Computed values

ωB97X-D3(BJ) run on transition state for the gas-phase ligand-exchange reaction WOF4 + GeH4 → WH(O)F3 + GeH3F, singlet-state reaction finished: length of the developing germanium–fluorine bond = 2.04 Å, BO_Mayer(Ge–F) of the forming bond = 0.39